formula  symmetry  theory  volume [Å³ per atom]
Co3Si  Pmmm, no. 47  r2SCAN  11
Pb3Ca3KCl13  R3, no. 146  r2SCAN  28